{"formula": "Sr8Pt3Au5As8", "sg": "Amm2", "xc": "MACE-MPA-0 (machine-learned potential)", "G_VRH [GPa]": 33.66, "Young's modulus (Voigt–Reuss–Hill average) [GPa]": 85.64, "highest Γ-point phonon frequency of the simulation cell [cm-1]": 192.5, "mixing energy relative to SrPtAs and SrAuAs in the P63/mmc structure [meV/atom]": -1.736}
{"formula": "HfSnS4", "sg": "Imma, No. 74", "xc": "MACE-MPA-0 (machine-learned potential)", "G_VRH [GPa]": 23.74, "Young's modulus (Voigt–Reuss–Hill average) [GPa]": 60.04, "highest Γ-point phonon frequency of the simulation cell [cm-1]": 324.8, "polycrystalline Poisson's ratio ν (Hill average)": 0.265, "longitudinal sound velocity vl (polycrystalline) [km s⁻¹]": 3.883, "S-wave velocity of the polycrystalline material [km s⁻¹]": 2.197}
{"formula": "Na2Zn3Te4", "sg": "P-43m", "xc": "SevenNet-0 (machine-learned potential)", "G_VRH [GPa]": 10.03, "Young's modulus (Voigt–Reuss–Hill average) [GPa]": 27.65, "elastic stiffness constant C11 [GPa]": 50.06, "elastic stiffness constant C12 [GPa]": 31.73, "elastic stiffness constant C44 [GPa]": 10.65}
{"formula": "Ga8TeSSe6", "sg": "Cm", "xc": "PET-OMat-S+D3(BJ) (machine-learned potential)", "G_VRH [GPa]": 18.28, "Young's modulus (Voigt–Reuss–Hill average) [GPa]": 45.55, "highest Γ-point phonon frequency of the simulation cell [cm-1]": 306.9, "mixing energy relative to Ga4TeSe3 and Ga4SSe3 in the Cm structure [meV/atom]": 3.381, "polycrystalline Poisson's ratio ν (Hill average)": 0.246}
{"formula": "ordered Al0.5In0.5ScO3", "sg": "Cm, No. 8", "xc": "MACE-MPA-0 (machine-learned potential)", "G_VRH [GPa]": 38.67, "Young's modulus (Voigt–Reuss–Hill average) [GPa]": 100.1, "highest Γ-point phonon frequency of the simulation cell [cm-1]": 682.2}
{"formula": "Mn2Co3Ni3", "sg": "P-4m2", "xc": "PET-OMat-S (machine-learned potential)", "G_VRH [GPa]": 82.40, "Young's modulus (Voigt–Reuss–Hill average) [GPa]": 204.4, "elastic stiffness constant C11 [GPa]": 180.2, "elastic stiffness constant C12 [GPa]": 84.94, "elastic stiffness constant C13 [GPa]": 114.6, "elastic stiffness constant C33 [GPa]": 208.2}
{"formula": "Ti2VMoN2", "sg": "Imm2", "xc": "PET-OMAD-S (machine-learned potential)", "G_VRH [GPa]": 90.42, "Young's modulus (Voigt–Reuss–Hill average) [GPa]": 235.4, "polycrystalline Poisson's ratio ν (Hill average)": 0.302, "longitudinal sound velocity vl (polycrystalline) [km s⁻¹]": 7.037, "S-wave velocity of the polycrystalline material [km s⁻¹]": 3.748, "θD^el [K]": 550.2}
{"formula": "SiGe3N4O2", "sg": "P1", "xc": "SevenNet-l3i5 (machine-learned potential)", "G_VRH [GPa]": 62.29, "Young's modulus (Voigt–Reuss–Hill average) [GPa]": 152.5, "highest Γ-point phonon frequency of the simulation cell [cm-1]": 952.1, "mixing energy relative to Si2N2O and Ge2N2O in the Cmc21 structure [meV/atom]": 7.551, "polycrystalline Poisson's ratio ν (Hill average)": 0.224, "longitudinal sound velocity vl (polycrystalline) [km s⁻¹]": 6.560}
{"formula": "In3GaSbP3", "sg": "R3m", "xc": "LDA", "G_VRH [GPa]": 31.83, "Young's modulus (Voigt–Reuss–Hill average) [GPa]": 82.21, "highest Γ-point phonon frequency of the simulation cell [cm-1]": 315.2, "mixing energy relative to In4SbP3 and Ga4SbP3 in the P-43m structure [meV/atom]": 13.54, "polycrystalline Poisson's ratio ν (Hill average)": 0.291, "estimated Vickers hardness (empirical correlation) [GPa]": 4.806}
{"formula": "CsRbKCrF6", "sg": "F-43m, No. 216", "xc": "MACE-MPA-0 (machine-learned potential)", "G_VRH [GPa]": 12.11, "Young's modulus (Voigt–Reuss–Hill average) [GPa]": 31.53, "highest Γ-point phonon frequency of the simulation cell [cm-1]": 490.0, "polycrystalline Poisson's ratio ν (Hill average)": 0.302, "longitudinal sound velocity vl (polycrystalline) [km s⁻¹]": 3.413, "S-wave velocity of the polycrystalline material [km s⁻¹]": 1.819}
{"formula": "HfTiSi4", "sg": "F222", "xc": "MACE-MPA-0 (machine-learned potential)", "G_VRH [GPa]": 94.66, "Young's modulus (Voigt–Reuss–Hill average) [GPa]": 235.6}
{"formula": "Co3Cu2", "sg": "C2/m, No. 12", "xc": "SevenNet-l3i5 (machine-learned potential)", "G_VRH [GPa]": 77.89, "Young's modulus (Voigt–Reuss–Hill average) [GPa]": 211.2, "polycrystalline Poisson's ratio ν (Hill average)": 0.356, "longitudinal sound velocity vl (polycrystalline) [km s⁻¹]": 6.169, "S-wave velocity of the polycrystalline material [km s⁻¹]": 2.918, "θD^el [K]": 439.1}
{"formula": "Ba2PtAuAs2", "sg": "P-6m2", "xc": "PET-MAD-S 1.6 (machine-learned potential)", "G_VRH [GPa]": 29.79, "Young's modulus (Voigt–Reuss–Hill average) [GPa]": 76.40, "elastic stiffness constant C11 [GPa]": 114.9, "elastic stiffness constant C12 [GPa]": 52.43, "elastic stiffness constant C13 [GPa]": 32.97, "elastic stiffness constant C33 [GPa]": 77.30}
{"formula": "YSc4N5", "sg": "I4/mmm, No. 139", "xc": "PET-OMAD-S (machine-learned potential)", "G_VRH [GPa]": 152.4, "Young's modulus (Voigt–Reuss–Hill average) [GPa]": 361.2, "elastic stiffness constant C11 [GPa]": 397.1, "elastic stiffness constant C12 [GPa]": 89.77, "elastic stiffness constant C13 [GPa]": 85.19, "elastic stiffness constant C33 [GPa]": 404.9}
{"formula": "Ti3NbN4", "sg": "Cmmm, No. 65", "xc": "GFN1-xTB (tight binding)", "G_VRH [GPa]": 117.6, "Young's modulus (Voigt–Reuss–Hill average) [GPa]": 303.3, "polycrystalline Poisson's ratio ν (Hill average)": 0.290}
{"formula": "Bi3TeSe2", "sg": "P3m1", "xc": "MACE-MPA-0+D3(BJ) (machine-learned potential)", "G_VRH [GPa]": 16.73, "Young's modulus (Voigt–Reuss–Hill average) [GPa]": 43.84, "elastic stiffness constant C11 [GPa]": 69.05, "elastic stiffness constant C12 [GPa]": 27.05, "elastic stiffness constant C13 [GPa]": 29.73, "elastic stiffness constant C33 [GPa]": 43.25}